First-principles data

[r2SCAN+rVV10] vacuum-separated HfO2 (111) slab containing 5 cation layers and constructed from the monoclinic structure (space group P21/c), 2 O replaced by NH on each surface per 49 Å² cell (remark: not checked against measurements; sensitive to the arrangement of H; the k-mesh can miss a band edge): electron affinity (EA) based on the bulk conduction band edge, averaged over the top and bottom surfaces = 1.78 eV
[r2SCAN+rVV10] amorphous Zn2SiO4, reaction Si-O + HF → Si-F + H-O of one molecule with one Si-O bond, at one 1.65 Å bond picked as typical, with the attacked Si bonded to 4 O, and the leaving O to 1 Si and 2 Zn at angles of 117° and 134° to the bond, in the product (remark: a learned potential made the glass; other bonds change too): atoms-in-molecules (AIM) charge on the Si undergoing attack = 3.24 e, leaving O Bader charge = -1.26 e, QTAIM charge of the molecule's F atom = -0.88 e, partial charge (Bader) on the transferred H = 0.63 e
[rev-vdW-DF2//r2SCAN+rVV10] amorphous Si3N4 with 4.3 NH2 and 4.3 NH per nm², reaction N-H* + Hf(MeCp)2Me(OMe) → N-Hf(MeCp)2Me* + MeOH (Hf(MeCp)2Me(OMe) = methoxo(methyl)bis(methylcyclopentadienyl)hafnium), 1.16 nm² cell (remark: not checked against measurements; its edge-sharing tetrahedra may be unusually reactive; one patch of a glass that a learned potential made; the slab has a lower form): E(adsorbed products) − E(separated reactants) = -0.27 eV, reaction energy from the separated reactants to the separated products = -0.03 eV, energy required to desorb the gaseous product = 0.24 eV
[RPBE on r2SCAN geometries] initially bare Cu(111), after adding 9.1 Cl per nm², one impact of a neutral 25 eV Ar atom, incident along the normal, on a line that passes 0.30 Å from Cu 0.5 Å below the top and 1.30 Å from Cu 2.5 Å below the top, slab at 0 K, at the moment of the greatest force on the projectile (remark: not checked against measurements; one trajectory, not a mean): potential energy change ΔE_pot from the resting slab and far-off projectile = 17.40 eV
[rev-vdW-DF2//r2SCAN+rVV10] H-terminated Si(100)-(2×1), one H per surface dimer atom, reaction Si-H* + SnCl4 → Si-SnCl3* + HCl, A = 1.18 nm² per cell (remark: not checked against measurements): reaction energy from the separated reactants to the separated products = -0.39 eV
[r²SCAN] potassium interstitial in amorphous Y2O3, total charge +1, sample mean over the set of cells (remark: a learned potential made the glass): atoms-in-molecules charge of K in the pre-migration state = 0.77 e, total magnetic moment in the initial state of migration = 0 Bohr magnetons, distance from K to its nearest atom at the start of migration = 2.51 angstrom, E_strain(IS) of the amorphous host, migration = -0.66 eV
[RPBE//rev-vdW-DF2] the reaction CCO* → CO* + C* on Ir(111) precovered with 3.9 CO per nm², 1.03 nm² cell: activation energy (Ea) relative to the adsorbed reactant state = 0.71 eV, reverse barrier height, Eb,rev, from products at infinite separation on the surface = 1.14 eV, transition-state destabilization relative to the clean surface, both energies referenced to the gas (positive = less stable) = 0.50 eV
[HSE06 on r2SCAN+rVV10 geometries] freestanding ZrO2 membrane with (112) faces and 8 cation layers, derived from the tetragonal P42/nmc polymorph, indices based on a 3.6 × 3.6 × 5.2 Å unit cell, +3% in-plane biaxial strain, no adsorbates (remark: this method missed its lab check; it may have no barrier to the lower form; only metastable; the k-mesh can miss a band edge): depth of the bulk valence band maximum below the average of the two surface vacuum levels = 6.74 eV